{"formula": "Pd₅ZnP", "sg": "P4/mmm, tetragonal", "case": "Fuchs–Sondheimer p = 0, no grain-boundary scattering, averaged over orientations", "xc": "PBEsol + a Boltzmann size-effect model", "remark": "not checked against measurements; its bulk resistivity comes from a calculation that missed its lab check", "square-wire resistivity at 295 K (5 nm wide) [μΩ cm]": 44.7, "square-wire resistivity at 295 K (10 nm wide) [μΩ cm]": 29.1, "square-wire resistivity at 295 K (20 nm wide) [μΩ cm]": 21.2, "square-wire resistivity at 295 K (50 nm wide) [μΩ cm]": 16.5}
{"formula": "rock salt NbC", "case": "(001) single crystal, transport along [110], fully diffuse surface scattering (p = 0)", "xc": "r2SCAN + a Boltzmann size-effect model", "remark": "not checked against measurements; its bulk resistivity comes from a calculation that missed its lab check", "square-wire resistivity at 295 K (5 nm wide) [μΩ cm]": 38.2, "square-wire resistivity at 295 K (10 nm wide) [μΩ cm]": 30.9, "square-wire resistivity at 295 K (20 nm wide) [μΩ cm]": 27.5}